SiGeS4 (P2_1) | MS-PBEl | hole mass (harmonic mean over directions): 1.855 m_e
Ca2GeSiN4 (I-4) | PBEsol | hole mass (harmonic mean over directions): 0.968 m_e
La2TeSO2 (C2/m), (4+4) SL | r²SCAN (remark: doubtful) | hole mass (harmonic mean over directions): 0.356 m_e
MgZnS2 (P3m1), (1+1) SL | LDA | hole mass (harmonic mean over directions): 0.473 m_e
IrSnSe (P2_1/c) | r²SCAN+SOC (remark: doubtful) | hole mass (harmonic mean over directions): 0.394 m_e
ZnCdTaN3 (Cm), (1+1) SL | PBEsol | hole mass (harmonic mean over directions): 1.246 m_e
Sr2Y2Ag2SeSTe4 (Amm2) | r²SCAN | hole mass (harmonic mean over directions): 0.401 m_e
InCl (Fm-3m) | LDA | hole mass (harmonic mean over directions): 0.208 m_e
Gd2VAsO8 (I-4m2), (1+1) SL | HISS (remark: doubtful) | hole mass (harmonic mean over directions): 4.154 m_e
InGaP2 (Cmmm), (3+3) SL | r²SCAN | hole mass (harmonic mean over directions): 0.287 m_e
KZrO3 (C2/m) | PBEsol (remark: doubtful) | hole mass (harmonic mean over directions): 2.693 m_e
CsRbMg2Sb2 (P4mm) | r²SCAN+rVV10 | hole mass (harmonic mean over directions): 0.510 m_e
YLuAg2Te4 (P-3m1), (1+1) SL | PBEsol (remark: doubtful: the gap is so narrow that the bands may be inverted) | hole mass (harmonic mean over directions): 0.179 m_e
ZnCd5Se2Te4 (P3m1) | r²SCAN | hole mass (harmonic mean over directions): 0.275 m_e
ZrSnGe2O8 (Cmmm), (1+1) SL | mBJ | hole mass (harmonic mean over directions): 1.849 m_e
SrMgO4 (C2) | HSE06 | hole mass (harmonic mean over directions): 1.848 m_e
cubic KTaO3 | PBEsol (remark: doubtful) | hole mass (harmonic mean over directions): 1.457 m_e
SrAsH (R3m) | PBEsol+D3(BJ) | hole mass (harmonic mean over directions): 0.219 m_e | shear modulus (Hill average): 24.71 GPa | Young's modulus (Hill average): 62.10 GPa | elastic constant C11: 77.52 GPa | elastic constant C12: 27.07 GPa | elastic constant C13: 28.00 GPa
Li2Lu2Pd2SiGe (R3m), 1 + 1 superlattice | PBEsol (remark: doubtful) | hole mass (harmonic mean over directions): 0.242 m_e
Sr3Pb3N2Bi2 (P-3m1), (2+2) SL | mTASK (remark: doubtful: the gap is so narrow that the bands may be inverted) | hole mass (harmonic mean over directions): 0.148 m_e
chalcopyrite CuGaSe2 (I-42d) | r²SCAN+D3(BJ) | hole mass (harmonic mean over directions): 0.223 m_e [experimental value: hole mass = 1.2 m_e]
BaLaCuSe3 (P2_1/m) | PBEsol | hole mass (harmonic mean over directions): 1.220 m_e
Sr2Ag2Bi2Se3S3 (P-1), 2 + 2 superlattice | LDA (remark: doubtful) | hole mass (harmonic mean over directions): 1.215 m_e
BiInO3 (P6_3/mmc) | PBEsol | hole mass (harmonic mean over directions): 1.361 m_e